lanthanum diiodide (LaI<sub>2</sub>), ultrathin sheet, isotropic in-plane strain of +1.6%; PW91; density of states within about 0.2 eV of the Fermi level 0.451 states/eV per atom; energy relative to the unstrained cell 5.746 meV/atom; mean in-plane stress, positive in tension 0.941 N/m
TiSi<sub>2</sub>O<sub>6</sub> in C222, under +4.5% shear between [001] and [100]; HSE06; calculated band gap 5.8 eV